DFT results

r2SCAN+rVV10 gives SZr₂ in P4/nmm a formation energy from the elements of -1.2 eV atom⁻¹. r²SCAN gives GeNi₂Si₃ in R-3m a formation energy from the elements of -0.3 eV atom⁻¹. r2SCAN+rVV10 gives Ba3BiO5 in Pmn21 a formation energy from the elements of -2.4 eV atom⁻¹. r²SCAN gives CoPdRu in R-3m a formation energy from the elements of 0.1 eV atom⁻¹. r²SCAN predicts that AsIn₁₅IrO₆₄V₁₅ in P1 has a formation energy from the elements of -2.2 eV atom⁻¹. r²SCAN predicts that Al₄Cu₂Li₄Se₁₆Zn₇ in I-42m has a formation energy from the elements of -0.9 eV atom⁻¹. r²SCAN predicts that NaFe4Pt2 in P42/mnm has a formation energy from the elements of 0.0 eV atom⁻¹. r2SCAN+rVV10 gives MgIn4ON4 in Pmc21 a formation energy from the elements of -0.7 eV atom⁻¹.